Calculated properties

At the DFT-r2SCAN level, Ba6As4BiSb (space group P31m) shows a B_0 of 33 GPa.
According to DFT-PBEsol, KSrBr3(100) surface (space group Cmcm) (8.8 Å film) has a specific surface energy of 0.3 J/m2.
According to DFT-PBEsol, Cs3Ag2Cl3Br2 (space group I4/mmm) (remark: without LO-TO splitting) has a highest-frequency Γ mode without LO–TO splitting of 242 cm^-1.
According to DFT-PBEsol, a (100) film of SrZn2Al2 (about 8 Å thick (on the ordered crystal's own axes), with In for the outermost Al) has a WF of 3.9 eV.